Compound; System; Functional; Remark; Result
gallium mononitride (GaN); Mn_Ga-N_i, charge 0, spin 5/2, about C1 symmetry, nucleus: Ga with 4 N at 1.91 to 1.96 Å, 3.38 Å from the atom with the most spin; r2SCAN on HSE06 geometries; "a state with opposed spins is lower; not HSE06's ground state"; "e²qQ/h for ⁶⁹Ga 32.2 MHz; Voronoi spin population of the atom 0.039 electrons"
β-gallium sesquioxide; Li_Ga-v_O, charge +1, spin 1/2, on the Ga site with 4 O at a mean 1.84 Å and the O site with 3 Ga at a mean 1.91 Å, about C1 symmetry, nucleus: Ga with 4 O at 1.83 to 1.89 Å, 1.89 Å from the atom with the most spin; DD-PBE0 on HSE06 geometries; the sign means little, as η is near 1; e²qQ/h for ⁶⁹Ga -24.3 MHz